First-principles data

barium indium niobium oxide (Ba2InNbO6) (#99)
functional: r2SCAN+rVV10
net magnetization: 0.00 Bohr magnetons per atom

Rb3As9P2 (Pbcn)
functional: r2SCAN+rVV10
net magnetization: 0.00 Bohr magnetons per atom

CuAl3P2Se2 (#115)
functional: r2SCAN+rVV10
net magnetization: 0.00 Bohr magnetons per atom

ZnSi2O5 (Cccm)
functional: r²SCAN
net magnetization: 0.00 Bohr magnetons per atom

K3AgAl4O8 (P212121)
functional: r2SCAN+rVV10
net magnetization: 0.00 Bohr magnetons per atom

B4As3P (Pmn21)
functional: r²SCAN
net magnetization: 0.00 Bohr magnetons per atom

hollandite-type KIr4O8 (#87)
functional: GGA-PBEsol
net magnetization: 0.00 Bohr magnetons per atom

LiAlGe2P4 (I-4)
functional: HSE
net magnetization: 0.00 Bohr magnetons per atom

tetragonal Fe3B (I-4)
functional: r²SCAN
net magnetization: 1.82 Bohr magnetons per atom

Sr2GeB2O7 (#113)
functional: r²SCAN
net magnetization: 0.00 Bohr magnetons per atom

sodium lutetium fluoride (NaLuF4) (#125)
functional: r²SCAN
net magnetization: 0.00 Bohr magnetons per atom

strontium lanthanum carbide (Sr3La4C14) (#71)
functional: r²SCAN
net magnetization: 0.00 Bohr magnetons per atom

gallium vanadium oxide (Ga2V3O8) (#15)
functional: r2SCAN+U
remark: the magnetic order is undecided
net magnetization: 0.08 Bohr magnetons per atom

CdIn2SiTe4 (I-42m)
functional: r²SCAN
net magnetization: 0.00 Bohr magnetons per atom

CsTlSn2S3 (C2)
functional: r2SCAN+rVV10
net magnetization: 0.00 Bohr magnetons per atom

strontium praseodymium telluride (SrPr3Te4) (#221)
functional: r²SCAN
remark: 4f moments left out
net magnetization: 0.00 Bohr magnetons per atom

CoRuSiP (Pmn21)
functional: r²SCAN
net magnetization: 0.00 Bohr magnetons per atom

WMoSe2S2 (#187)
functional: r2SCAN+rVV10
net magnetization: 0.00 Bohr magnetons per atom

calcium titanium oxide (CaTiO3) (#167)
functional: r2SCANh
net magnetization: 0.00 Bohr magnetons per atom

copper cadmium aluminum telluride (CuCd3AlTe5) (#20)
functional: r2SCAN+rVV10
net magnetization: 0.00 Bohr magnetons per atom

V3N (P21)
functional: r²SCAN
net magnetization: 0.00 Bohr magnetons per atom

Ti-W-Re compound TiW5Re2 (#166)
functional: r²SCAN
net magnetization: 0.00 Bohr magnetons per atom

calcium cobalt boride (CaCoB4) (#65)
functional: DFT-LDA
net magnetization: 0.00 Bohr magnetons per atom

cesium copper hafnium telluride (CsCuHfTe3) (#11)
functional: r2SCAN+rVV10
net magnetization: 0.00 Bohr magnetons per atom

HfTi3N5 (Cmcm)
functional: GGA-PBEsol
net magnetization: 0.00 Bohr magnetons per atom

Sc3Os3Ge2Si (#189)
functional: r²SCAN
net magnetization: 0.00 Bohr magnetons per atom

Co-Be compound CoBe6 (#148)
functional: DFT-LDA
net magnetization: 0.00 Bohr magnetons per atom

rubidium thallium sulfide (RbTlS2) (#140)
functional: r²SCAN
net magnetization: 0.00 Bohr magnetons per atom

thortveitite (Sc2Si2O7) (C2/m)
functional: HSE
net magnetization: 0.00 Bohr magnetons per atom

calcium bismuth oxide (Ca4BiO4) (#139)
functional: rev-vdW-DF2
net magnetization: 0.00 Bohr magnetons per atom

TaNb2Sn (P4/mmm)
functional: r²SCAN
net magnetization: 0.00 Bohr magnetons per atom

Zr2NbVZn (I4mm)
functional: GGA-PBEsol
net magnetization: 0.00 Bohr magnetons per atom